Calculated properties

| Crystal | Symmetry | Method | Volume-normalised absorption cross-section of a small spherical particle in water over 400–700 nm [μm²/μm³] | Volume-normalised absorption cross-section of a small spherical particle in water over 700–1350 nm [μm²/μm³] |
|---|---|---|---|---|
| CmCuZnP₂ | P3m1 | r²SCAN | 9.5 | 2.5 |
| Zr₉S₂ | I4₁/amd | r²SCAN | 14 | 4.3 |
| LaFe2GeSi | I4mm | r²SCAN | 15 | 6.3 |
| La3Zn2Ga9 | Immm | r²SCAN | 11 | 4.0 |
| Ba2Pd7ZnP3 | I-4m2 | r²SCAN | 22 | 8.3 |
| Cu₅AuZn₂ | Pbam | r²SCAN | 28 | 0.94 |
| Sr₂ScHfAs₄ | P2/m | r²SCAN+rVV10 | 19 | 8.4 |
| Cu₂Ga | Pnma | r²SCAN | 19 | 2.9 |
| V₄AlC₂P | P-6m2 | r²SCAN | 12 | 4.0 |
| La₆Co₂Pt | P-31m | r²SCAN+rVV10 | 19 | 5.4 |
| Th₃AlC₃ | P4/mmm | r²SCAN | 18 | 6.5 |
| Ba₂Pt₆GeAs | R-3m | r²SCAN | 17 | 6.7 |
| Sr₂PtGa₃ | P-6m2 | r²SCAN | 20 | 8.0 |
| TiTaSe | P4/nmm | r²SCAN+rVV10 | 13 | 6.9 |
| Mg₃Au₂In | Pmc2₁ | r²SCAN | 13 | 2.2 |
| Mg₃Cu₄Ge₄ | Immm | r²SCAN | 14 | 5.7 |